First-principles data

We ran DFT-HSE06 on oxygen vacancy in low-density amorphous InGaZnO4 (4.75 g/cm³) (averaged over samples, EF at the CBM, relative to ½O2) (remark: a learned potential made the glass; not checked against measurements) and found that its defect formation energy at the lowest-energy site, q = +2 is 2.78 eV and its defect formation energy at the lowest-energy site, q = 0 is 2.39 eV.